DFT results

step in which adsorbed MoHO$_2$I and adsorbed H react to give adsorbed MoO$_2$I and adsorbed H$_2$ on Mo(110); harmonic transition-state theory on optB88-vdW//rev-vdW-DF2 (remark: the same calculation in rev-vdW-DF2 missed its lab check on barriers; a bond is so stretched that an adsorbate may be little more than its pieces; only an estimate, as no saddle converged); log10 of the backward rate constant in s⁻¹ (300 °C, per site at unit coverages): 9.3
Si(100)-(2×1) with one F on each dimer atom and adsorbed SiH$_3$(NiPr$_2$), coverage 0.85 per nm², reacted: split into SiC6H16NF (with F from the surface, unbound) and H (on Si), 1 Si-H bond opened; HSE06-D3//r2SCAN+rVV10 (remark: not checked against measurements; other products may be lower); reactive adsorption energy from the gas (negative if exothermic): -1.28 eV
β-ZrF$_4$(100) slab with one ZrF$_4$ unit added, reaction Zr* + 4 F* + 4 HCl(g) → ZrCl4(g) + 4 HF(g) at the added Zr atom (originally bonded to 6 F), in-plane supercell area: 1.54 nm2; RPBE//r2SCAN+rVV10 (remark: r2SCAN+rVV10 missed its lab check on which materials etch); overall reaction energy per atom removed: 0.76 eV
hydroxylated α-cristobalite SiO$_2$(101) with 4.9 single silanols per nm², reaction Ta-O-H* + HfCl4 → Ta-O-HfCl3* + HCl (next cycle's ligand exchange; following O-H* + TaCl5 → O-TaCl4* + HCl and then O-TaCl4* + H2O → O-TaCl3(OH)* + HCl and then O-TaCl3(OH)* + H2O → O-TaCl2(OH)2* + HCl and then O-TaCl2(OH)2* + H2O → O-TaCl(OH)3* + HCl and then O-TaCl(OH)3* + H2O → O-Ta(OH)4* + HCl; the grafted Ta is bonded to one O and one OH of the surface), 1.63 nm² simulation cell; r2SCAN+rVV10; zero-point correction to the activation barrier (from the adsorbed state): -0.12 eV; zero-point correction to the transition-state energy (relative to the separated reactants): -0.09 eV; zero-point correction to the adsorption energy before reaction: 0.03 eV; zero-point correction to the reaction energy (from the separated reactants to the separated products): -0.09 eV
a-InGaZnO$_4$, In atom (neighbours O at 2.11, 2.14, 2.17, 2.20 and 2.26 Å; nearest metal In at 3.22 Å; 4.85 Å from the defect) at an O vacancy (charge +1; the missing O was bonded to 2 In, 1 Ga and 1 Zn; nearest metals Ga at 1.7 Å, In at 2.4 Å, Zn at 2.6 Å, In at 2.8 Å and Zn at 3.2 Å); HSE06 on r2SCAN geometries (remark: not checked against measurements; a learned potential made the glass; this method's Ga and In couplings were 30 to 70% too small in two measured radicals; the isotropic part lacks core polarization; this form is never the stable one in HSE06); isotropic ¹¹⁵In hyperfine coupling: 98.0 MHz; principal ¹¹⁵In hyperfine value (smallest in size): 96.0 MHz; principal ¹¹⁵In hyperfine value (middle in size): 96.0 MHz; principal ¹¹⁵In hyperfine value (largest in size): 102 MHz
β-Si3N4(0001) with 6.0 NH2 and 6.0 NH per nm², reaction N-SiH3* + NH3 + NH3 → N-SiH2(NH2)* + H2 + NH3 (co-reactant's ligand exchange; following N-H* + SiH3(NiPr2) → N-SiH3* + HNiPr2; the grafted Si is bonded to one NH of the surface), 1.50 nm² cell; HSE06-D3(BJ)//r2SCAN+rVV10 (remark: r2SCAN+rVV10 missed its lab check on barriers); activation barrier (from the adsorbed state): 1.15 eV; transition-state energy (relative to the separated reactants): 0.44 eV; reverse barrier (from the adsorbed products): 1.31 eV
the gas-phase reaction GeMe3(hfac) → GeMe3 + hfac, hfac: hexafluoroacetylacetonato; PBE0-D3(BJ); shortest Ge-O distance to the leaving ligand in the reactant: 1.869 Å; longest Ge-O distance to the leaving ligand in the reactant: 3.015 Å; total Wiberg-Mayer bond order to the leaving ligand: 0.61; relaxed force constant of the bond that breaks: 214 N/m; Bader charge on the leaving ligand in the reactant: -0.78 e; electronic dissociation energy to unrelaxed fragments: 416 kJ/mol
chlorine-passivated Si$_{0.5}$Ge$_{0.5}$(100)-2×1 surface with a single Cl bonded to every dimer atom, etch step (*GeCl)(*Si)2SiCl + HCl(g) → (*Si)2SiCl2 + *GeHCl (HCl breaking the Si-Ge dimer bond), Si site with initial bond lengths Si–Cl 2.05 Å, Si–Si 2.34 and 2.36 Å, Si–Ge 2.47 Å, cleavage of the 2.47 Å bond, 1.22 nm² surface cell; r2SCAN+rVV10 (remark: its k-points omit Γ, so the gap may be too wide; one random arrangement of the alloy); highest occupied level of the slab (before the step, relative to vacuum): -6.30 eV; lowest unoccupied level of the slab (before the step, relative to vacuum): -4.82 eV